DFT results

Calculations on WMoSe2Te2 (Cm) (-1.2% uniaxial strain along [010]) with rev-vdW-DF2 yield a longest Mo–neighbour distance in the first coordination sphere of 2.731 Å and a mean transverse normal strain of 0.239 %.
With r2SCAN meta-GGA, we obtain for TiMo7 (C2/m) (-1% uniaxial strain along [001]) a longest Mo–neighbour distance in the first coordination sphere of 2.758 Å and a mean transverse normal strain of 0.346 %.